DFT results

Compound, Symmetry, Case, Theory, Remark, Effective mass of electrons [m_e]
KSeO₄, P-1, +2.25% uniaxial deformation along [100], GGA-PBEsol, -, 1.42
ordered CsMg₀.₅Cd₀.₅P, P-4m2, -, r²SCAN, -, 0.29
Ga5Al2Sb7, I-4m2, -, GGA-PBEsol, -, 0.02
monoclinic Cu₂SiS₃, -, -1.5% isotropic strain within the (001) plane, r²SCAN+D3(BJ)-ATM, doubtful, 0.31
ordered Cd₀.₂Zn₀.₈Se₀.₂Te₀.₈, Cm, [0001]–[1-100] shear strain: +1.2%, r²SCAN, -, 0.13
LuCuO₂, P6₃/mmc, -, BEEF-vdW, -, 0.63
ordered Hf₀.₈Zr₀.₂S₂, C2/m, [010]–[001] shear strain: +4.5%, r²SCAN+D3(BJ), doubtful, 0.58
La₄SnPbO₁₀, P2/m, "under uniaxial strain of +4.5% in the [010] direction, other dimensions fixed", GGA-PBEsol, -, 0.36
Mg2PbSnSe4, P2/m, -, GGA-PBEsol, doubtful, 0.23
C₃₂H₃₀O₈S₂, P-1, 0.5 GPa, vdW-DF-cx, doubtful: the result may have an error that comes from the set-up or the analysis, 4.23
PdGeS2Se, C2/m, "+1.5% biaxial strain in the (010) plane, other dimensions held", r²SCAN+rVV10, -, 0.43
Be₂Mg₃Se₂Te₃, R3m, -2% isotropic strain within the (0001) plane, r²SCAN, -, 0.24
LaLu2TaO7, Cmcm, -, LDA, doubtful, 1.08
hafnium tetrachloride, P2/c, -, rev-vdW-DF2, -, 2.52
C₆H₁₂N₂O₈, P-1, 4 GPa, rVV10, doubtful, 4.27
Li₂PbGeS₃Se, Cc, -, GGA-PBEsol, -, 0.35
ordered Ga₀.₅Al₀.₅P, P3m1, +1% isotropic strain within the (0001) plane, LDA, doubtful, 0.15
Ba₅BiAsO₂, Cm, in the Ba₅BiSbO₂ lattice, GGA-PBEsol, doubtful, 0.19
LiNbIrIn, F-43m, -, r²SCAN, -, 0.34
Pb3GeTeSSe2, C2/m, on the lattice of Pb3SnTeSSe2, GGA-PBEsol, doubtful: the gap is so narrow that the bands may be inverted, 0.14
3R-tungsten disulfide, -, [1-100]–[11-20] shear strain: +3%, r²SCAN, doubtful, 0.57
KAuCdS₂, P2/c, -, r²SCAN, -, 0.43
K₄HgP₂, R-3m, "ε_biax = +1% in the (11-20) plane, all other strains zero", GGA-PBEsol, -, 0.29
KLiCrO₄, I-4, +1% isotropic strain within the (001) plane, r²SCAN+rVV10, -, 4.09